{"formula": "O vacancy near the interface of amorphous HfO2 on monolayer WSe2", "case": "z = 5.0 Å into a-HfO2 (z = 0 at interface 2), bonding neighbors: 3 Hf", "xc": "TASK", "remark": "one site in one model; shallow levels aren't counted; the defect moves or rebonds away from this site; a lower structure may be missing", "charge state stable throughout the bandgap of single-layer WSe2 [e]": 2}
{"formula": "near-interface O dangling bond bonded to two Al for a-Al2O3 on 1L-WSe2", "case": "1.3 Å from interface 1 on the amorphous Al2O3 side", "xc": "HISS", "remark": "one site in one model; shallow levels aren't counted; a metastable neutral radical may be missing", "charge state stable throughout the bandgap of single-layer WSe2 [e]": -1}